Ru2Gd5O12 (C2/m) by Boltzmann equation in r2SCAN → Wigner coherence term as a fraction of the total lattice thermal conductivity at room temperature (r2SCAN, Boltzmann transport) 3.98 %, average frequency-normalised phonon linewidth at room temperature (Boltzmann transport, r2SCAN) 1.29 %
Cd4NaAs3 (R-3m) by r²SCAN → formation enthalpy -0.31 eV atom⁻¹
Ruddlesden–Popper Zr2Ba3O7 by r2SCANh (remark: without LO-TO splitting) → maximum zone-center phonon frequency (no LO-TO splitting) 669 cm^-1
MgAuIn (P-62m) by r²SCAN → formation enthalpy -0.42 eV atom⁻¹
Ni2CoP2O8 (P2_1) by r2SCAN+U → maximum on-site magnetic moment 2.60 μ_B, saturation magnetic polarisation J_s 0.00 T, ferromagnetic stabilization energy relative to the lowest competing magnetic order -6 meV per magnetic atom
AlNi8Si2 (Immm) by r²SCAN → formation enthalpy -0.42 eV atom⁻¹
NiAs-type TiSb (P6_3/mmc) by LDA → bulk modulus B_0 106 GPa
Sn3Zn3Cu6Se4S8 (Cm) by HSE06 → calculated smallest direct gap 0.93 eV